Simulation summary

A neutral iron vacancy defect (next to 4 Co and 10 Fe) in Fe-Co-Pt compound Fe$_{9}$Co$_{2}$Pt in P4/mmm (24-atom supercell, elemental reference states) was studied in LDA (remark: doubtful: it includes the strain energy of another functional's geometry), where its formation energy equals 2.62 eV.